According to optB86b-vdW, a sheet of TiPS3 [R-3] (2 layers) has a work function of 4.38 eV.
At the PBE level, the (10-10) facet of ZrTa2C3 [No. 164] (5.5 Å film) shows a work function of 4.49 eV.
According to LDA, the (1 1 0) facet of PtNiSi2 [No. 99] (6.9 Å film) has a work function of 5.21 eV.
At the PBE level, the (1 0 0) facet of PdAg3 [No. 58] (10.0 Å film) shows a work function of 4.56 eV.